{"formula": "orthorhombic InHfTaN4", "sg": "Ima2", "xc": "DFT-r2SCAN", "net magnetization [μB/atom]": 0.00}
{"formula": "LiZn2BO4", "sg": "Pmn21", "xc": "DFT-r2SCAN", "net magnetization [μB/atom]": 0.00}
{"formula": "hexagonal BaPb2I6", "sg": "P-62m", "xc": "r²SCAN+rVV10", "net magnetization [μB/atom]": 0.00}
{"formula": "TaVC2", "sg": "P63/mmc", "xc": "DFT-r2SCAN", "net magnetization [μB/atom]": 0.00}
{"formula": "rhombohedral ordered CoAs0.75P2.25", "sg": "R3", "xc": "DFT-r2SCAN", "net magnetization [μB/atom]": 0.00}
{"formula": "RbHgAs", "sg": "Cmcm", "xc": "DFT-r2SCAN", "net magnetization [μB/atom]": 0.00}
{"formula": "BaSrTl6", "sg": "P4/mmm", "xc": "DFT-r2SCAN", "net magnetization [μB/atom]": 0.00}
{"formula": "rhombohedral Pd3InBiSe2", "sg": "R-3m", "xc": "DFT-PBE", "net magnetization [μB/atom]": 0.00}
{"formula": "tetragonal SrCu2As2", "sg": "I4/mmm", "xc": "DFT-PBEsol", "net magnetization [μB/atom]": 0.00}
{"formula": "orthorhombic Rb2HfS3", "sg": "Cmcm", "xc": "r²SCAN+rVV10", "net magnetization [μB/atom]": 0.00}
{"formula": "hexagonal CaB2", "sg": "P6/mmm", "xc": "DFT-r2SCAN", "net magnetization [μB/atom]": 0.00}
{"formula": "trigonal LiCd2BrCl4", "sg": "P-3m1", "xc": "r²SCAN+D4", "net magnetization [μB/atom]": 0.00}
{"formula": "triclinic LiSb3O4Br2", "sg": "P1", "xc": "DFT-r2SCAN", "net magnetization [μB/atom]": 0.00}
{"formula": "Li7B2", "sg": "Pmmn", "xc": "DFT-r2SCAN", "net magnetization [μB/atom]": 0.00}
{"formula": "Sr2PtGaGe2", "sg": "P3m1", "xc": "r²SCAN+rVV10", "net magnetization [μB/atom]": 0.00}
{"formula": "rhombohedral Sr4PtO6", "sg": "R-3c", "xc": "DFT-r2SCAN", "net magnetization [μB/atom]": 0.00}